DFT results

Al2AsSb in P4/mmm by DFT-PBEsol (remark: without LO-TO splitting) → highest Γ-point phonon frequency 276 cm-1
AuInCl4 in No. 166 by PET-OMat-S+D3(BJ) (machine-learned potential) (remark: without LO-TO splitting) → highest Γ-point phonon frequency 414 cm-1
Li3Ag in No. 225, (001)-plane biaxial strain: +0.8% by DFT-PBEsol (remark: without LO-TO splitting) → highest Γ-point phonon frequency 366 cm-1
Fe3Ga in Fm-3m, on the lattice of Fe3Si by DFT-PBEsol (remark: without LO-TO splitting) → highest Γ-point phonon frequency 317 cm-1
CaMgZn4As4 in No. 10 by PET-MAD-S 1.6+D3(BJ) (machine-learned potential) (remark: without LO-TO splitting) → highest Γ-point phonon frequency 234 cm-1
ordered Sn0.5Ge0.5 in No. 186, +1.2% uniaxial deformation along [0001] by DFT-PBEsol (remark: without LO-TO splitting) → highest Γ-point phonon frequency 232 cm-1
stannite-type Ag2ZnSnS4, [110], [001] shear strain component = +1.8% by DFT-PBE (remark: without LO-TO splitting) → highest Γ-point phonon frequency 315 cm-1
CsCdI2Br in No. 47 by DFT-PBEsol (remark: without LO-TO splitting) → highest Γ-point phonon frequency 160 cm-1